First-principles data

| compound | space group | case | functional | remark | result |
|---|---|---|---|---|---|
| FeMo3S4 | P-1 | at 600 K | DFT (r2SCAN) | - | frequency at 50% cumulative lattice thermal conductivity for 100 nm grains 59 cm^-1; frequency at 90% cumulative lattice thermal conductivity for 100 nm grains 228 cm^-1 |
| cubic La$_{2}$BaO$_{4}$ | Fd-3m | mobile holes (h⁺) | HSE06 + SOC | - | Seebeck coefficient S at T = 600 K and doping concentration 1e+18 cm⁻³ 789 μV K⁻¹; Seebeck coefficient S at T = 600 K and doping concentration 1e+19 cm⁻³ 591 μV K⁻¹; Seebeck coefficient S at T = 600 K and doping concentration 1e+20 cm⁻³ 394 μV K⁻¹; Seebeck coefficient S at T = 600 K and doping concentration 1e+21 cm⁻³ 202 μV K⁻¹ |
| monoclinic InYS$_{3}$ | P2$_{1}$/m | - | r²SCAN+rVV10 and r²SCAN | - | frequency ω of the strongest infrared-active mode 188 cm^-1; I$_{IR}$ of the strongest band 495 km/mol; total infrared absorption intensity 2390 km/mol; maximum polar-mode LO frequency ω$_{LO}$ 409 cm^-1 |
| hexagonal Mg$_{17}$Sr$_{2}$ | P6$_{3}$/mmc | - | DFT (r2SCAN) | - | Sr-projected mean phonon frequency 86 cm^-1; Mg-projected mean phonon frequency 177 cm^-1 |
| monoclinic ZrAsO$_{4}$F | C2/m | evaluated at temperature T = 600 K | DFT (r2SCAN) | - | frequency at 50% cumulative lattice thermal conductivity for 100 nm grains 79 cm^-1; frequency at 90% cumulative lattice thermal conductivity for 100 nm grains 429 cm^-1 |
| Ba2InOsO6 | Fm-3m | - | r²SCAN and HSE06 | - | frequency ω of the strongest infrared-active mode 578 cm^-1; I$_{IR}$ of the strongest band 5817 km/mol; total infrared absorption intensity 10542 km/mol; maximum polar-mode LO frequency ω$_{LO}$ 728 cm^-1 |
| tetragonal CrInSbO$_{6}$ | P4$_{2}$nm | - | r²SCAN+U and HSE06 | signs depend on the cell's orientation | piezoelectric coefficient d$_{15}$ 10.7 pC/N; piezoelectric coefficient d$_{31}$ 0.5 pC/N; piezoelectric coefficient d$_{33}$ -0.8 pC/N |
| orthorhombic YBO$_{2}$Te | Cmc2$_{1}$ | - | DFT (r2SCAN) | - | C$_{44}$ 36.5 GPa; C$_{55}$ 15.2 GPa; C$_{66}$ 1.6 GPa |